Calculated properties

perovskite-phase BaZrO3 with 1 magnesium and 2 niobium co-substituted for zirconium in every 8 formula units, lowest-energy configuration found, relaxed to zero stress, space group P4/m; r2SCAN+rVV10 (remark: not checked against measurements; its symmetry isn't settled); Mg-site ECoN 5.8; maximum displacement of magnesium atoms from their ideal sites 0.00 angstrom; average Nb bond length 2.001 angstrom; shortest nearest-neighbour bond length at Nb sites 1.966 angstrom; Nb-site ECoN 6; maximum displacement of niobium atoms from their ideal sites 0.00 angstrom
vacancy-compensated Mg-doped Hf0.75Zr0.25O2 (monoclinic, P21/c) with 3.12% Mg on cation sites and 1.56% vacancies on O sites, fully relaxed Hf23Zr8MgO63 supercell, one special quasi-random structure; r2SCAN+rVV10; effective coordination of Mg atoms 5.7; average bond length of Mg 2.109 angstrom; effective coordination of Hf atoms 6.7; average bond length of Hf 2.125 angstrom; effective coordination of Zr atoms 6.6; average bond length of Zr 2.131 angstrom